Task: estimate the RPBE result for ZnO in P63mc (wurtzite structure, in compression along [10-10], other stresses relaxed).
Answer: compressive load per unit instantaneous area at 12% axial shortening 10.9 GPa, compressive load per unit instantaneous area at 14% axial shortening 11.9 GPa, compressive load per unit instantaneous area at 16% axial shortening 12.1 GPa and compressive load per unit instantaneous area at 18% axial shortening 11.7 GPa

Q: What does r2SCAN give for CoAl in Pm$\bar{3}$m, cubic (under uniaxial compression along [110], all other stress components relaxed) (remark: run without spin, though a magnetic state lies lower at the highest stress)?
A: The compressive load per unit instantaneous area at 0.8% axial shortening is 2.87 GPa, the compressive load per unit instantaneous area at 2% axial shortening is 7.25 GPa, the compressive load per unit instantaneous area at 4% axial shortening is 14.5 GPa, the compressive load per unit instantaneous area at 6% axial shortening is 21.3 GPa, the compressive load per unit instantaneous area at 8% axial shortening is 27.2 GPa and the compressive load per unit instantaneous area at 10% axial shortening is 32.0 GPa.

Task: estimate the RPBE result for Al$_{3}$Sc in Pm$\bar{3}$m, cubic (L1_2 structure, uniaxial compression along [100], all other stress components relaxed).
Answer: compressive load per unit instantaneous area at 0.8% axial shortening 1.35 GPa, compressive load per unit instantaneous area at 2% axial shortening 3.41 GPa, compressive load per unit instantaneous area at 4% axial shortening 6.86 GPa, compressive load per unit instantaneous area at 6% axial shortening 10.2 GPa, compressive load per unit instantaneous area at 8% axial shortening 13.2 GPa and compressive load per unit instantaneous area at 10% axial shortening 15.7 GPa

Q: What does PBEsol give for CdTe in F$\bar{4}$3m, cubic (under uniaxial compression along [110], all other stress components relaxed) (remark: past the first instability in r2SCAN)?
A: The compressive load per unit instantaneous area at 22% axial shortening is 11.1 GPa and the compressive load per unit instantaneous area at 24% axial shortening is 6.08 GPa.